First-principles data

1. amorphous SiO₂ with a surface OH concentration of 4.1 per nm², reaction O-H* + SiMe3(NC4H8) → O-SiMe3* + pyrrolidine (first ligand exchange), cell cross-section 1.45 nm² parallel to the surface: ωB97M-V//r2SCAN+rVV10 with a CCSD(T) cluster correction (remark: r2SCAN+rVV10 missed its lab check on barriers; a barrierless path may exist; one patch of a glass that a learned potential made; the saddle covers only part of the step) activation barrier (from an intermediate) 0.41 eV, transition-state energy (relative to the separated reactants) -0.78 eV, reverse barrier (from the adsorbed products) 1.09 eV, overall barrier (largest rise from any state to a later one, desorption included) 0.89 eV
2. Si(111), with one H on each top Si atom, etch step (*Si)3SiH + HF(g) + NH3(g) → (*Si)3SiF + H2(g) + NH3(g) (HF replacing H, with NH3 as the proton's relay), 1.15 nm² cell: HSE06-D3(BJ)//r2SCAN+rVV10 (remark: r2SCAN+rVV10 missed its lab check on barriers) activation barrier (from the adsorbed state) 0.78 eV, transition-state energy (relative to the separated reactants) -0.04 eV, reverse barrier (from the adsorbed products) 1.05 eV